Calculations on AgBC4PN3 [R3m] with HSE06 (remark: doubtful: it includes the strain energy of another functional's geometry) yield a mixing enthalpy with respect to P-43m AgBC4N4 and P-43m AgBC4P4 of -23.00 meV atom⁻¹.